Simulation summary

SeSnTe in #186 (on the lattice of MoSeTe) was studied in HSE03, where its calculated electronic band gap equals 0.0 eV.